First-principles data

| Compound | System | Theory | Remark | Result |
|---|---|---|---|---|
| amorphous HfO2 with a surface OH density of 6.7 nm⁻² | O atom (bonded to H and C; donating an H bond to O) of intact adsorbed acetic acid, at a coverage of 0.84/nm² | r2SCAN ΔSCF on r2SCAN+rVV10 geometries | not checked against measurements; one small patch, and a learned potential made the glass | O 1s binding energy shift relative to O bonded to H and C in gas-phase AcOH -1.89 eV; initial-state part of the O 1s shift (relative to O bonded to H and C in gaseous AcOH) -0.05 eV; final-state (screening) part of the O 1s shift (relative to O bonded to H and C in gaseous AcOH) -1.84 eV |
| low-density non-crystalline InGaZnO4 (mass density 5.24 g/cm³) | O atom (of a hydroxyl; neighbours Zn at 2.12 Å (which has 4 O), In at 2.25 Å (5 O), In at 2.40 Å (6 O); H at 0.970 Å; 0.97 Å from the defect) at interstitial H (charge +1; as a hydroxyl; nearest metals In at 2.8 Å, Zn at 2.9 Å, In at 3.0 Å, Zn at 3.0 Å and In at 3.1 Å), broadened by 1 eV, energy scale aligned to the experimental peak of ZnO | r2SCAN with a full core hole | not checked against measurements; a learned potential made the glass; includes a lasting rearrangement of the glass | oxygen K-edge photoabsorption cross section at peak 1 of 3 1.12 Mb; cross section at the 2nd of 3 maxima in the O K-edge NEXAFS 1.11 Mb; oxygen K-edge X-ray absorption cross section at peak 3 of 3 0.52 Mb |